crystal  space group  theory  density [g/cm³]  energy above competing phases [meV/atom]  cohesive energy [eV/atom]  states at Fermi level [per eV per atom]
Zr2N  P42/mnm  r2SCAN meta-GGA  6.74  -35  6.76  0.43